Simulation summary

DFT-r2SCAN gives P at the Σ3 (111)[1-10] symmetric tilt grain boundary in bcc W (substituting on the most compressed W site, one solute atom per 0.70 nm²) (remark: this method missed its lab check) an E_seg relative to a substitutional site in bulk W (negative if bound) of -2.21 eV.